At the PBEsol level, CoSe (cobalt(II) selenide) (R3m, No. 160) shows a formation energy of -0.26 eV per atom. In the lab, CoSe (P63/mmc) shows a formation enthalpy of -14.6 kcal/mol (298 K).
According to r2SCAN, TlMoP<sub>3</sub>O<sub>12</sub> (R-3, No. 148) has a formation energy of -2.03 eV per atom.
At the HSEsol level, BPH (Cm, No. 8) shows a formation energy of -0.31 eV per atom.
According to HSE06, BeZnGeSiN<sub>4</sub> (Pmc2<sub>1</sub>, No. 26) has a formation energy of -0.74 eV per atom.
At the r2SCAN+rVV10 level, Nb<sub>2</sub>SnBiS<sub>4</sub> (P3m1, No. 156) shows a formation energy of -0.91 eV per atom.
According to r2SCAN, PaO<sub>4</sub>B (P-1, No. 2) has a formation energy of -3.25 eV per atom.
According to r2SCAN+rVV10, Na5Mg10In4GaTe20 (Pmn21) has a formation energy of -0.85 eV per atom.
At the r2SCAN level, Na<sub>2</sub>Ge<sub>2</sub>O<sub>5</sub> (sodium digermanate) (P2<sub>1</sub>/c, No. 14) shows a formation energy of -1.90 eV per atom.
At the r2SCAN level, AgTcO3 (F-43m) shows a formation energy of -1.10 eV per atom.
At the r2SCAN level, Ra7Ba25O32 (P-6m2) shows a formation energy of -2.69 eV per atom.
At the r2SCAN+rVV10 level, La<sub>5</sub>Ge<sub>3</sub> (P6<sub>3</sub>/mcm, No. 193) shows a formation energy of -0.82 eV per atom.
At the HSE06 level, SnTi<sub>3</sub>NiMgO<sub>10</sub> (P-1, No. 2) shows a formation energy of -2.63 eV per atom.
According to r2SCAN+rVV10, Rb2ScHfO3N (Pmm2) has a formation energy of -2.56 eV per atom.
At the PBEsol level, Mg2Co2NiSi (Cmcm) shows a formation energy of -0.33 eV per atom.
At the r2SCAN level, Pd3AsS5 (P212121) shows a formation energy of -0.32 eV per atom.
At the r2SCAN level, HoCuO2 (R-3m) shows a formation energy of -2.63 eV per atom.